SmAu2Si2 (I4/mmm), (103) surface by r2SCAN meta-GGA -> E_vac − E_F 4.3 eV
LaBiOS2 (P4/nmm) by r²SCAN+rVV10 -> minimum anti-site pair energy 1.27 eV
RbAgTe (P2₁3) by DFT (PBEsol) -> theoretical density 5.12 g/cm^3, decomposition energy ΔE_d (compound minus competing phases) 51 meV per atom
Mg₆AsPN₂ (R32) by r²SCAN+rVV10 -> theoretical density 3.19 g/cm^3, decomposition energy ΔE_d (compound minus competing phases) 3 meV per atom, cohesive energy 3.62 eV/atom